HSE06 gives In migration by the interstitial mechanism in monoclinic HfO2 [P21/c] (path: the lowest for long-range travel within one plane, charge +3) (remark: a rival form or path lies close; not checked against measurements) a lowest principal component of the activation elastic dipole tensor, transition state minus the orientation average of the ground state (positive if the crystal expands) of 2.9 eV, a middle principal value of the elastic dipole difference between the transition state and the orientational average of the ground state, positive for expansion of 9.7 eV and a largest eigenvalue of ΔPij = Pij(saddle) − ⟨Pij(ground state)⟩ averaged over orientations (positive for lattice expansion) of 20.1 eV.

PBEsol predicts that migration of the Mg interstitial in 4H-SiC (path: the lowest for long-range travel within one plane, charge +2) (remark: not checked against measurements) has a lowest principal component of the activation elastic dipole tensor, transition state minus the orientation average of the ground state (positive if the crystal expands) of -5.3 eV, a middle principal value of the elastic dipole difference between the transition state and the orientational average of the ground state, positive for expansion of 0.0 eV and a largest eigenvalue of ΔPij = Pij(saddle) − ⟨Pij(ground state)⟩ averaged over orientations (positive for lattice expansion) of 21.5 eV.

PBEsol predicts that migration of the Cr interstitial in CuAu-type InGaAs2 (an ordered alloy, path: the lowest for long-range travel within one plane, charge +1) (remark: a rival form or path lies close; not checked against measurements) has a lowest principal component of the activation elastic dipole tensor, transition state minus the orientation average of the ground state (positive if the crystal expands) of 1.1 eV, a middle principal value of the elastic dipole difference between the transition state and the orientational average of the ground state, positive for expansion of 1.3 eV and a largest eigenvalue of ΔPij = Pij(saddle) − ⟨Pij(ground state)⟩ averaged over orientations (positive for lattice expansion) of 3.7 eV.

r2SCAN gives migration of the F interstitial in cubic Mo [Im-3m] (path: the lowest for long-range travel) (remark: the same calculation in PBEsol missed its lab check) a lowest principal component of the activation elastic dipole tensor, transition state minus the orientation average of the ground state (positive if the crystal expands) of -6.7 eV, a middle principal value of the elastic dipole difference between the transition state and the orientational average of the ground state, positive for expansion of 0.5 eV and a largest eigenvalue of ΔPij = Pij(saddle) − ⟨Pij(ground state)⟩ averaged over orientations (positive for lattice expansion) of 6.6 eV.

RPBE predicts that migration of the He interstitial in hcp Co (path: the lowest for long-range travel) (remark: a rival form or path lies close; this method missed its lab check) has a lowest principal component of the activation elastic dipole tensor, transition state minus the orientation average of the ground state (positive if the crystal expands) of -1.7 eV, a middle principal value of the elastic dipole difference between the transition state and the orientational average of the ground state, positive for expansion of 0.1 eV and a largest eigenvalue of ΔPij = Pij(saddle) − ⟨Pij(ground state)⟩ averaged over orientations (positive for lattice expansion) of 3.7 eV.

HSE06 gives Ga migration by the interstitial mechanism in HfSiO4 [I41/amd] (path: the lowest for long-range travel along one line, charge +1) (remark: not checked against measurements) a lowest principal component of the activation elastic dipole tensor, transition state minus the orientation average of the ground state (positive if the crystal expands) of -0.8 eV, a middle principal value of the elastic dipole difference between the transition state and the orientational average of the ground state, positive for expansion of -0.1 eV and a largest eigenvalue of ΔPij = Pij(saddle) − ⟨Pij(ground state)⟩ averaged over orientations (positive for lattice expansion) of 6.7 eV.

r2SCAN predicts that migration of the B interstitial in cubic diamond (C) (path: the lowest for long-range travel, charge -1) (remark: this method missed its lab check) has a lowest principal component of the activation elastic dipole tensor, transition state minus the orientation average of the ground state (positive if the crystal expands) of -29.6 eV, a middle principal value of the elastic dipole difference between the transition state and the orientational average of the ground state, positive for expansion of 4.9 eV and a largest eigenvalue of ΔPij = Pij(saddle) − ⟨Pij(ground state)⟩ averaged over orientations (positive for lattice expansion) of 19.3 eV.

HSE06 gives As migration by the interstitial mechanism in cubic Y2O3 [Ia-3] (path: the lowest for long-range travel, charge -1) (remark: a rival form or path lies close; not checked against measurements) a lowest principal component of the activation elastic dipole tensor, transition state minus the orientation average of the ground state (positive if the crystal expands) of -8.9 eV, a middle principal value of the elastic dipole difference between the transition state and the orientational average of the ground state, positive for expansion of -1.3 eV and a largest eigenvalue of ΔPij = Pij(saddle) − ⟨Pij(ground state)⟩ averaged over orientations (positive for lattice expansion) of 7.6 eV.

r2SCAN gives migration of the Au interstitial in c-In2O3 (path: the lowest for long-range travel, charge +3) (remark: not checked against measurements) a lowest principal component of the activation elastic dipole tensor, transition state minus the orientation average of the ground state (positive if the crystal expands) of -5.9 eV, a middle principal value of the elastic dipole difference between the transition state and the orientational average of the ground state, positive for expansion of 2.5 eV and a largest eigenvalue of ΔPij = Pij(saddle) − ⟨Pij(ground state)⟩ averaged over orientations (positive for lattice expansion) of 5.0 eV.

RPBE predicts that Cu-vacancy-assisted migration of Cu-site vanadium in fcc Cu (path: the lowest for long-range travel) (remark: the same calculation in PBEsol missed its lab check) has a lowest principal component of the activation elastic dipole tensor, transition state minus the orientation average of the ground state (positive if the crystal expands) of -1.0 eV, a middle principal value of the elastic dipole difference between the transition state and the orientational average of the ground state, positive for expansion of 0.1 eV and a largest eigenvalue of ΔPij = Pij(saddle) − ⟨Pij(ground state)⟩ averaged over orientations (positive for lattice expansion) of 5.2 eV.

r2SCAN predicts that migration of the Sn interstitial in zincblende SiGe (an ordered alloy, path: the lowest for long-range travel, charge 0) (remark: a rival form or path lies close; not checked against measurements) has a lowest principal component of the activation elastic dipole tensor, transition state minus the orientation average of the ground state (positive if the crystal expands) of -10.7 eV, a middle principal value of the elastic dipole difference between the transition state and the orientational average of the ground state, positive for expansion of -1.3 eV and a largest eigenvalue of ΔPij = Pij(saddle) − ⟨Pij(ground state)⟩ averaged over orientations (positive for lattice expansion) of 11.7 eV.

PBEsol predicts that migration of the Cl interstitial in bromellite (BeO) (path: the lowest for long-range travel, charge -1) (remark: a rival form or path lies close; not checked against measurements) has a lowest principal component of the activation elastic dipole tensor, transition state minus the orientation average of the ground state (positive if the crystal expands) of -5.4 eV, a middle principal value of the elastic dipole difference between the transition state and the orientational average of the ground state, positive for expansion of -2.6 eV and a largest eigenvalue of ΔPij = Pij(saddle) − ⟨Pij(ground state)⟩ averaged over orientations (positive for lattice expansion) of 12.7 eV.

r2SCAN predicts that Ni-vacancy-assisted migration of Ni-site W in MnP-type NiSi [Pnma] (path: the lowest for long-range travel along one line) (remark: a rival form or path lies close; not checked against measurements) has a lowest principal component of the activation elastic dipole tensor, transition state minus the orientation average of the ground state (positive if the crystal expands) of -17.3 eV, a middle principal value of the elastic dipole difference between the transition state and the orientational average of the ground state, positive for expansion of -3.3 eV and a largest eigenvalue of ΔPij = Pij(saddle) − ⟨Pij(ground state)⟩ averaged over orientations (positive for lattice expansion) of 15.8 eV.

PBEsol predicts that migration of the Ag interstitial in β-Si3N4 (path: the lowest for long-range travel along one line, charge 0) (remark: the supercell may bias an open shell's anisotropy; not checked against measurements) has a lowest principal component of the activation elastic dipole tensor, transition state minus the orientation average of the ground state (positive if the crystal expands) of -0.7 eV, a middle principal value of the elastic dipole difference between the transition state and the orientational average of the ground state, positive for expansion of 0.3 eV and a largest eigenvalue of ΔPij = Pij(saddle) − ⟨Pij(ground state)⟩ averaged over orientations (positive for lattice expansion) of 0.3 eV.

HSE06 predicts that migration of the Cu interstitial in beta-Ga2O3 [C2/m] (path: the lowest for long-range travel along one line, charge +1) (remark: not checked against measurements) has a lowest principal component of the activation elastic dipole tensor, transition state minus the orientation average of the ground state (positive if the crystal expands) of -0.8 eV, a middle principal value of the elastic dipole difference between the transition state and the orientational average of the ground state, positive for expansion of -0.8 eV and a largest eigenvalue of ΔPij = Pij(saddle) − ⟨Pij(ground state)⟩ averaged over orientations (positive for lattice expansion) of 0.0 eV.

PBEsol gives In migration by the vacancy mechanism in rock-salt TiN [Fm-3m] (path: the lowest for long-range travel, on Ti's site, paired with a vacancy of Ti) (remark: a rival form or path lies close; not checked against measurements) a lowest principal component of the activation elastic dipole tensor, transition state minus the orientation average of the ground state (positive if the crystal expands) of 4.5 eV, a middle principal value of the elastic dipole difference between the transition state and the orientational average of the ground state, positive for expansion of 4.8 eV and a largest eigenvalue of ΔPij = Pij(saddle) − ⟨Pij(ground state)⟩ averaged over orientations (positive for lattice expansion) of 27.1 eV.